DFT results

When AlAs4Ga2Zn (#121) is calculated with r2SCAN meta-GGA, the mean Bader charge on zinc atoms is 0.55 e, the mean Bader charge on gallium atoms is 0.74 e, the mean Bader charge on aluminum atoms is 2.03 e and the mean Bader charge on arsenic atoms is -1.02 e. When C24H12Br2O6 (P-1) is calculated with r2SCAN+rVV10, the mean Bader charge on carbon atoms is 0.23 e, the mean Bader charge on hydrogen atoms is 0.13 e, the mean Bader charge on oxygen atoms is -1.16 e and the mean Bader charge on bromine atoms is -0.05 e. We ran r2SCAN meta-GGA on Ca2MgScS4 (P2/m) and found that its mean Bader charge on calcium atoms is 1.45 e, its mean Bader charge on magnesium atoms is 1.71 e, its mean Bader charge on scandium atoms is 1.73 e and its mean Bader charge on sulfur atoms is -1.59 e. When B2Ir5La2 (#166) is calculated with r2SCAN meta-GGA, the mean Bader charge on lanthanum atoms is 1.52 e, the mean Bader charge on iridium atoms is -0.64 e and the mean Bader charge on boron atoms is 0.09 e. We ran r2SCAN meta-GGA on O7Sc3V (#20) and found that its mean Bader charge on scandium atoms is 2.12 e, its mean Bader charge on vanadium atoms is 2.40 e and its mean Bader charge on oxygen atoms is -1.25 e. We ran r2SCAN+U+rVV10 on BiClCu3O8Se2 (#59) and found that its mean Bader charge on bismuth atoms is 2.09 e, its mean Bader charge on copper atoms is 1.23 e, its mean Bader charge on selenium atoms is 2.08 e, its mean Bader charge on chlorine atoms is -0.77 e and its mean Bader charge on oxygen atoms is -1.15 e. When HfRu6Zr5 (#71) is calculated with r2SCAN meta-GGA, the mean Bader charge on hafnium atoms is 1.55 e, the mean Bader charge on zirconium atoms is 1.56 e and the mean Bader charge on ruthenium atoms is -1.56 e. When Cu2MgO4 (#227) is calculated with r2SCAN meta-GGA, the mean Bader charge on copper atoms is 1.46 e, the mean Bader charge on magnesium atoms is 1.75 e and the mean Bader charge on oxygen atoms is -1.17 e. When CaCl6Rb2V (#225) is calculated with r2SCAN+U+rVV10, the mean Bader charge on rubidium atoms is 0.89 e, the mean Bader charge on calcium atoms is 1.58 e, the mean Bader charge on vanadium atoms is 1.46 e and the mean Bader charge on chlorine atoms is -0.80 e. We ran r2SCAN meta-GGA on Sm3OSF5 (Pm) and found that its mean Bader charge on samarium atoms is 2.27 e, its mean Bader charge on oxygen atoms is -1.38 e, its mean Bader charge on sulfur atoms is -1.34 e and its mean Bader charge on fluorine atoms is -0.82 e. When Ca3Ga4Si2 (#12) is calculated with r2SCAN meta-GGA, the mean Bader charge on calcium atoms is 1.36 e, the mean Bader charge on gallium atoms is -0.56 e and the mean Bader charge on silicon atoms is -0.91 e. We ran r2SCAN meta-GGA on CaLa (#164) and found that its mean Bader charge on calcium atoms is 0.67 e and its mean Bader charge on lanthanum atoms is -0.36 e.